Calculated properties

Crystal & Space group & Theory & Density of states within about 0.4 eV of the Fermi level [states/eV per atom] \\
\hline
ordered Ga1.5Al1.5N2P & P3m1 & DFT-LDA & 0.065 \\